Computed values

tetragonal YBiO2Te (I4mm), neutral missing yttrium atom (VY), 25-atom cell / DFT-LDA / mean radial shift ⟨Δr⟩ of the defect's first neighbours (negative if inward): 0.137 angstrom / largest displacement magnitude among host-lattice atoms: 0.139 angstrom
α-zinc chloride(110) surface, 6.2 Å film / HSE06@PBE / computed minimum direct band gap: 5.352 eV
hexagonal hafnium zirconium nitride HfZrN2 (P-6m2), carbon-for-nitrogen substitution (CN) (next to 6 Hf), 5.56% C / DFT (PBE) / near-Fermi-level density of states (DOS, window half-width ≈ 0.4 eV): 0.263 states/eV per atom
trigonal indium gallium antimonide InGaSb2 (P3m1) / PET-OMat-S (machine-learned potential) / volume per atom: 33 Å³ per atom
triclinic indium gallium aluminum arsenide In4GaAlAs6 (P1), neutral missing indium atom (VIn) (site 2 of 4), 36-atom cell, from the pure elements / DFT-LDA / ΔE_f: 3.2 eV
hexagonal palladium nickel silicide PdNiSi(10-10) surface (P-62m), 15.9 Å film / r2SCAN meta-GGA / E_vac − E_F: 4.7 eV
anhydrite-type NaO4Cl, neutral missing sodium atom (VNa), 36-atom cell / DFT (PBEsol) / computed maximum gap around the Fermi energy: 5.613 eV / computed energy separation between the highest filled and lowest empty states: 0.000 eV
MoGeSi (I4mm) / DFT (PBEsol) / near-Fermi-level density of states (DOS, window half-width ≈ 0.2 eV): 0.125 states/eV per atom
orthorhombic tungsten molybdenum selenide WMoSe4 (Pmmn), atomically thin sheet, 1 layer / r2SCAN+D3(BJ)-ATM / EA: 3.8 eV
tetragonal hafnium tantalum niobium carbide HfTaNbC3 (I4mm), neutral native carbon interstitial (C_{i}), 30-atom cell / r2SCAN meta-GGA / near-Fermi-level density of states (DOS, window half-width ≈ 0.4 eV): 0.267 states/eV per atom
tetragonal scandium indium nitride ScInN2 (P4/mmm), carbon-for-nitrogen substitution (CN) (next to 2 In and 4 Sc), 1 in 16 / DFT (PBEsol) / ΔE_sub: 3.6 eV
monoclinic gallium aluminum phosphide GaAl3P4 (Cc) / GFN1-xTB (tight binding) / volume per atom: 22 Å³ per atom